Simulation summary

Calculations on a free-standing (-201) nanosheet of β-Ga2O3 (C2/m) containing 6 layers of cations (indexed on a 12.2 × 3.0 × 5.8 Å cell, bare) with r2SCAN+rVV10 (remark: not checked against measurements) yield a mean QTAIM charge of the cations in cation plane 1 from the surface (top and bottom averaged) of 1.93 e, a mean QTAIM charge of the cations in cation plane 2 from the surface (top and bottom averaged) of 1.93 e and a mean QTAIM charge of the cations in cation plane 3 from the surface (top and bottom averaged) of 1.95 e.
With r2SCAN+rVV10, we obtain for a 6-atom Al cluster on Si(111), with one CH3 on each top Si atom (lowest form found, unreacted with the surface) (remark: this method missed its lab check) a cluster binding energy per atom vs. separated adatoms on the surface (positive = bound) of 1.93 eV, an excess energy per atom relative to the bulk metal of 1.58 eV, an Eb/n relative to isolated gas-phase atoms (positive = bound) of 2.16 eV, a dissociation energy into adsorbed 4-atom and 2-atom clusters of 4.04 eV and a dissociation energy into adsorbed 3-atom and 3-atom clusters of 4.02 eV.
With r²SCAN, we obtain for the fcc Cu(111) / 4 atomic planes of bcc Ta(110) / hcp Ru(0001) junction (listed from the bottom up, matched at 25:18:22 surface cells, strained by up to 1.4%, each crystal's close-packed rows turned from the last one's by 10° then 5°) (remark: an idealized interface) an interlayer distance between the lower Cu and Ta of 2.31 Å and a shortest distance from atoms of the lower Cu slab to atoms of the Ta layer of 2.52 Å.
Calculations on the band of the bend of OH bonded to two Hf (the lower in wavenumber of 2 such; 2 modes per cell) at the reacting site before the step O-H* + HfCl4 → O-HfCl3* + HCl on hydroxylated monoclinic HfO2(-111), with 2.3 terminal OH and 2.3 bridging OH per nm² (1.3 nm² cell) with GGA-PBEsol (remark: not checked against measurements) yield an integrated IR absorption intensity per cell, polarised along the surface normal of 43 km/mol.
With r2SCAN-D4/SMD//B3LYP-D4, we obtain for the aqueous cleavage of the B-O bond of B(OH)2-OSi(OH)3 (a cluster model of borosilicate glass) by water (helped by H2PO4⁻) (3 further explicit waters, etchant at 1 mol/L, an alternative to the lowest path found, associative path) (remark: this method missed its lab check) an activation free energy at 25 °C (largest rise from the reactants or any earlier minimum) of 23.6 kJ/mol.
With r2SCAN+rVV10 with HSE06 band edges, we obtain for a Ru_{Mo} center in 2H-molybdenum disulfide (remark: less sure for a partly filled d or f shell) a (1+/0) donor level above the valence band of 0.55 eV and a (1+/0) donor level below the conduction band of 0.93 eV.
Calculations on Zn on Al's site near the interface of amorphous Al2O3 on amorphous InGaZn4O7 (0.4 Å into the amorphous InGaZn4O7 from interface 1, at a site bonded to 5 O) with r²SCAN (remark: one site in one model; shallow levels aren't counted) yield a stable charge state at the VBM of amorphous InGaZn4O7 of 0.00 e and a stable charge q with the Fermi energy at the amorphous InGaZn4O7 conduction-band edge of -1 e.
Calculations on the gas-phase reaction CrO2Et2 → CrO2Et + Et with PBE0-D3(BJ) yield a bond strength as the dissociation enthalpy at T = 298 K of 172.4 kJ/mol and a reaction entropy change at 298 K, 1 bar of 191 J/(mol K).
With r2SCAN+rVV10, we obtain for polar orthorhombic (Pca21) Hf0.5Zr0.5O2 with Gd on 3.12% of the cation sites and F on 1.56% of the anion sites (stress-free, one quasi-random Zr16Hf15GdO63F cell, uniform polarization reversal through the tetragonal structure) (remark: not checked against measurements) a ΔEsw (switching barrier) of 59.3 meV per formula unit, an end-point energy difference of the switching path (final minus initial) at fixed dopant arrangement of 4.0 meV per formula unit and a Ps = ΔP/2 along the c axis of 52.1 μC/cm².
Calculations on an O atom (bonded to 2 Ga and 1 Zn; 3.70 Å from the defect) at interstitial H (charge -1; as a hydroxyl; nearest metals Zn at 2.6 Å, In at 2.7 Å, In at 2.7 Å, Ga at 3.0 Å and Ga at 3.3 Å) in low-density non-crystalline InGaZnO4 (mass density 5.24 g/cm³) with LAK on r2SCAN geometries (remark: such values missed their lab check; a learned potential made the glass; metals trap two of the electrons, and in HSE06 such forms are almost never as stable as charge +1; includes a lasting rearrangement of the glass) yield a C_Q(¹⁷O) of 5.40 MHz.
Calculations on H_{i}–B_{Si} in sinoite (disilicon dinitride oxide) (charge -1, spin 1/2, about C1 symmetry, nucleus: Si with 1 O at 1.64 Å and 3 N at 1.71 to 1.74 Å, 2.82 Å from the atom with the most spin) with DD-PBE0 on HSE06 geometries (remark: this charge is never the stable one) yield an atomic spin population (Voronoi partitioning) of -0.001 electrons.
Calculations on the reaction Al(Me-amd)* → Al* + Me-amd* on Al/Co-terminated CoAl(110) (Me-amd: N,N'-dimethylacetamidinate) with rev-vdW-DF2 (remark: a much lower path may exist; DFT didn't follow the whole path) yield a length of the breaking Al-N bond in the transition state of 1.98 Å, a ν‡ (magnitude of the imaginary frequency, fixed slab) of 31 cm-1, a Q_ads^TS (Bader, net) of 0.39 e and a ZPE correction to the forward barrier of 0.00 eV.
With HISS, we obtain for an O vacancy near the interface of HfO2 on SiO2 on Si(110) (0.6 Å into the amorphous SiO2 from interface 2, the first interface of SiO2 with HfO2, at a site bonded to 2 Hf + 1 Si, Fermi level at the VBM of Si, against O2 molecules) (remark: one site in one model; not checked against measurements) a formation energy of the 0 charge state of 6.23 eV.
Calculations on SiH3Cl adsorbed on Si-terminated IrSi(011) (axes b < a < c) with rev-vdW-DF2 (remark: some starts fell apart, so it may be short-lived) yield a ΔZPE_ads of 0.01 eV, a net Bader charge of the adsorbate of 0.02 e, a ΔWF on adsorption, 1.57 nm² per adsorbate of -0.32 eV and a highest harmonic vibrational frequency of the adsorbate of 2207 cm-1.
Calculations on oxygen vacancy in 5:1:3 amorphous In-Ga-Zn oxide (In:Ga:Zn cation ratio) (168-atom sample no. 3, Fermi level at the conduction band minimum, against ½O2) with r²SCAN (remark: a learned potential made the glass; not checked against measurements) yield a formation energy at the most stable site in charge state +2 of 1.27 eV and a formation energy at the most stable site in charge state 0 of 2.92 eV.
Calculations on TS1 for Si-O cleavage of Si(OH)3-OSi(OH)3 (SiO2 cluster model) by aqueous F⁻ (2 further explicit waters, etchant at 1 mol/L, associative path; at this point: Si-F forms) with ωB97M-V/SMD//B3LYP-D4 yield a Wiberg bond order (WBO) of the silicon–oxygen bond to the leaving group of 0.67, an IAO-derived charge of the silicon center of 1.91 e, an IAO partial charge of the leaving oxygen atom of -1.03 e and a Wiberg bond order of the Si–F bond being formed of 0.28.
Calculations on single Nb atom on freestanding pristine monolayer WS2 in the 1H phase (where it lands) with r2SCAN+rVV10 yield an electrons lost by Nb according to Bader charge analysis of 0.99 e, a site-projected moment of Nb (Hirshfeld scheme) of 2.89 μB, a net spin moment of 5 μB, a shortest Nb–S interatomic distance of 2.40 Å and a shortest Nb–W interatomic distance of 2.99 Å.
With spin-polarized r2SCAN+rVV10 on geometries relaxed without spin, we obtain for a shorted capacitor of tetragonal (P4mm) BaTiO3 (001) between SrO-ended SrRuO3(001) electrodes (9 cation planes thick, ending in TiO2, cubic perovskite SrRuO3 strained to fit the film, abrupt single-domain model, polarity named as it started) (remark: the same calculation in HSE06 missed its lab check; the film is so thin that its interfaces distort its middle; the film lost most of its polarization as it relaxed) an electron Schottky barrier height with polarization pointing away from the interface of 0.69 eV, a φBn at the interface where P points from the film into the electrode of 0.61 eV, a hole Schottky barrier height with polarization pointing away from the interface of 1.48 eV and a hole barrier height for polarization directed toward the interface of 1.56 eV.
With r²SCAN, we obtain for layered hexagonal (held flat) Al0.83Sc0.17N with Y on 8.33% of the cation sites (stress-free, one quasi-random Al36Sc8Y4N48 cell) (remark: not checked against measurements) an energy difference from the wurtzite phase, E − E_wurtzite of 162.7 meV per formula unit.
With rev-vdW-DF2//r2SCAN+rVV10, we obtain for the reaction RuCp2 → Ru(C5H5)* + C5H5* (dissociative adsorption) on bare TiN film surface, (100) orientation (1.16 nm² cell) (remark: not checked against measurements; its electronic state is in doubt) an adsorption energy before reaction (negative if bound) of -0.61 eV.
Calculations on a surface Co atom (bonded to 9 Co, and to Cl of the adsorbate; 0.1 Å above the adsorbate-free surface's top heavy atom; one of 6 alike) beside reacted BCl3 (split into BCl (on Co) and 2 × Cl (on Co)) on pristine cobalt (0001) substrate (coverage 1.19 per nm²) with PBEsol ΔSCF on r2SCAN+rVV10 geometries (remark: its lab check passed, but had no case like this; other products may be lower; about the mean of a spin-split line) yield a XPS chemical shift of Co 2p3/2 from the substrate component of -0.20 eV.
Calculations on Sn(NMe2)4 adsorbed on bare InP(110) (coverage 0.68 per nm², intact) with r2SCAN+rVV10 (remark: partly dissociated, with a bond stretched by over 18%; at best metastable, as a reacted form is lower in r2SCAN+rVV10) yield a net Bader charge of the adsorbate of -0.16 e and a ΔE_vac on adsorption of -0.76 eV.
With optB88-vdW//rev-vdW-DF2, we obtain for CH2C(CH)N* on the Si-terminated hexagonal MoSi2(10-11) surface (remark: the same calculation in rev-vdW-DF2 missed its lab check) a ΔEf (vs. CH4(g), NH3(g), H2(g)) of 2.77 eV.
With PBE0-D3(BJ), we obtain for the gas-phase reaction Rh(MeCp)(cod) + H2 → RhH(cod) + MeCpH (cod: 1,5-cyclooctadiene) (remark: not checked against measurements; the saddle lies below the separated products; oxidative addition wasn't searched) an enthalpy of activation, ΔH‡, at T = 298 K for a single step, with separated reactants as the zero of enthalpy of 140.3 kJ/mol and a S(TS) − ΣS(separated reactants) at 298 K and 1 bar, one step of -113 J/(mol K).
Calculations on [VO2(C3H4O4)(H2O)3]⁺(aq) (distorted octahedral, singlet, ligand bound by 1 carboxyl O, protonated at carboxyl O ×2; ligand, in any protonation state: malonate) with ωB97M-V/SMD//B3LYP-D4 with no outer waters yield a partial charge on V from IAO population analysis of 1.40 e, an intrinsic atomic orbital charge on the malonate ligand of 0.17 e, an average H2O ligand charge (IAO) of 0.18 e, a mean q_IAO per oxo ligand of -0.55 e and a max q_IAO(H) of 0.448 e.
With HSE06 on r2SCAN geometries, we obtain for an O atom (neighbours Zn at 2.04 Å (which has 5 O), Zn at 2.05 Å (5 O), In at 2.12 Å (3 O), In at 2.20 Å (6 O); 2.85 Å from the defect) at an O vacancy holding one H (charge 0; as H on metal; the missing O was bonded to 3 In; nearest metals In at 2.0 Å, In at 2.2 Å, In at 2.4 Å, Zn at 3.4 Å and Zn at 3.5 Å) in In-Ga-Zn oxide (amorphous, 3:1:2 metal atomic ratio) (remark: not checked against measurements; a learned potential made the glass; it may ionize in a larger cell; this form is never the stable one in HSE06) a contact hyperfine parameter for O-17 of -49.9 MHz, a ¹⁷O hyperfine principal value (smallest in magnitude) of -40.3 MHz, an oxygen-17 principal hyperfine parameter A of intermediate magnitude of -40.8 MHz and a ¹⁷O hyperfine coupling Azz (largest-magnitude principal value) of -68.5 MHz.
Calculations on a Cl_{i} center in aluminum nitride (AlN) (charge +1) with PBEsol (partly with r2SCAN force constants) + T-matrix (remark: not checked against measurements; the defect's scattering is probably a little low; a weak resonance can come from the cell's size) yield a frequency of resonant phonon scattering of 3.9 THz.
Calculations on the band of the antisymmetric Si-N stretch of NH bonded to two Si (mixed with the bend of SiH bonded to three N; bend of NH bonded to two Si; 9 modes per cell) on β-Si3N4(0001) with 6.0 Si-H and 6.0 NH per nm² (1.5 nm² cell) with r2SCAN+rVV10 (remark: such values missed their lab check in r2SCAN+rVV10) yield an ω_harm (lowest mode of the band) of 902 cm-1 and an ω_harm (highest mode of the band) of 943 cm-1.
With ωB97M(2) with measured sublimation enthalpies and rev-vdW-DF2's formation energy of the solid, we obtain for the reaction Cu(hfac)2(g) + 8/3 Al(CH3)3(g) → CuAl2(s) + 2/3 Al(hfac)(CH3)2(g) + 4/3 CF2CCHCCF(g) + 8/3 CO(g) + 4 CH4(g) + 4 HF(g) (hfac: hexafluoroacetylacetonate) (remark: the same calculation in ωB97M-V missed its lab check) an enthalpy change of the reaction at 298 K of 3.20 eV.
Calculations on an ordered monolayer of the amine C8H19N (R-NH2 → RNH2*, R = octyl) on pristine (111) facet of Cu (3.64 molecules per nm², 1 per cell) with rev-vdW-DF2 yield a n(gauche) for the tail bonds of 0 per cell, an average number of bonds to the surface of 1 per molecule and an adsorbate–surface N–Cu bond length of 2.18 Å.
Calculations on F on Sb's site in zinc-blende GaSb (space group F-43m) (neutral, F relaxed off the site, like an interstitial beside a vacancy) with GGA-PBEsol (remark: from a small supercell, whose images affect the defect strongly; the host's gap nearly or wholly closes in this functional; sensitive to a small gap between the defect's levels) yield a longitudinal force constant between F and each of the 2 nearest Ga atoms neighboring it or its starting site of 1.7 eV/Å², a radial force constant for the 3rd shortest F–Ga contact (counting Ga atoms neighbouring F or its unrelaxed site) of -0.2 eV/Å² and a longitudinal spring constant between fluorine and its 4th nearest gallium atom among the neighbors of its relaxed and initial positions of 0.2 eV/Å².
With HSE06 on r2SCAN geometries, we obtain for an O atom (bonded to 1 In and 2 Zn; 3.74 Å from the defect) at interstitial H (charge -1; as a hydroxyl; nearest metals Zn at 2.5 Å, Zn at 2.5 Å, In at 2.5 Å, Zn at 2.6 Å and Zn at 2.8 Å) in amorphous In-Zn-O with In:Zn = 1:2 (remark: such values missed their lab check; a learned potential made the glass; metals trap two of the electrons, and in HSE06 such forms are almost never as stable as charge +1) a C_Q(¹⁷O) of 3.70 MHz.